Calculated properties

With PBEsol (partly with r²SCAN force constants) + T-matrix and Boltzmann transport, we obtain for Nb on Al's site in alpha-Al2O3 [R-3c] (charge -1, 3 unpaired electrons, no free-carrier scattering, 1e20 defects/cm³, averaged over directions) (remark: the same calculation in r2SCAN missed its lab check on dopants that give free carriers; the defect's scattering is probably a little low; leaves out scattering by the defect's spin or reorientation) a LTC at room temperature with the defect modelled solely by changes in interatomic force constants of 29.6 W/mK. With RPBE//r²SCAN+rVV10, we obtain for initially bare (10-10)-oriented AlN after a surface uptake of 4.3 × 10¹⁴ HCl/cm² (cell area 0.93 nm²) a vacuum level offset between the modified and unmodified surfaces (modified minus unmodified), referenced to the bulk-like region of the slab of 1.67 eV. With HSE06, we obtain for the Si_i defect in Si (charge-state-specific ground-state geometry) a formation enthalpy change ΔHf of the defect (q = +2, EF = E_VBM) at -1.5% hydrostatic volumetric strain of 117 meV, a formation enthalpy change ΔHf of the defect (q = +2, EF = E_VBM) at +1.5% hydrostatic volumetric strain of -113 meV, a strain-induced change in formation energy of the defect in charge state +2 with the Fermi level at the valence band maximum, most favourable orientation, (001) biaxial strain of -2% of 375 meV, a strain-induced change in formation energy of the defect in charge state +2 with the Fermi level at the valence band maximum, most favourable orientation, (001) biaxial strain of +2% of 137 meV, a change in defect formation energy at -1% strain under uniaxial stress along [110] for charge state +2, most favorable orientation, Fermi level at the VBM of 191 meV and a change in defect formation energy at +1% strain under uniaxial stress along [110] for charge state +2, most favorable orientation, Fermi level at the VBM of 32 meV. With HSE06+D3(BJ)//r²SCAN+rVV10, we obtain for a single Pd adatom on α-cristobalite SiO2(101) with 4.9 single silanols per nm² (unreacted with the surface) (remark: the same calculation in r2SCAN+rVV10 missed its lab check) a single-atom adsorption strength relative to the gas-phase atom (higher = more strongly bound) of 0.97 eV.